HSE06 ΔSCF on r²SCAN geometries run on amorphous InGaZnO4 of low density (4.75 g/cm³), O atom (neighbours Ga at 1.84 Å (which has 5 O), Ga at 1.87 Å (5 O), In at 2.09 Å (4 O)), defect-free, quenched sample 7 (remark: not checked against measurements; a learned potential made the glass) finished: core-level O 1s binding-energy shift (relative to its element's mean in the defect-free film) = 0.21 eV